First-principles data

the gas-phase ligand exchange RuOF4 + TiCl4 → RuOClF3 + TiCl3F by PW6B95-D3(BJ)//ωB97X-D3(BJ) (remark: not checked against measurements) → activation enthalpy at 298 K (from separated reactants, singlet path) 7.4 kJ/mol
the gas-phase protolysis Ta((CH3)3CN)(N(CH3)2)3 + N2H4 → Ta((CH3)3CN)(N(CH3)2)2(NH2NH) + HN(CH3)2 by PW6B95-D3(BJ)//ωB97X-D3(BJ) (remark: the same calculation in ωB97M-V missed its lab check on activation energies) → activation enthalpy at 298 K (from separated reactants, singlet path) 6.9 kJ/mol